{"formula": "ordered CaSe0.25Te0.75", "sg": "Cmmm", "xc": "r2SCAN+rVV10", "ΔHf [eV atom⁻¹]": -2.0}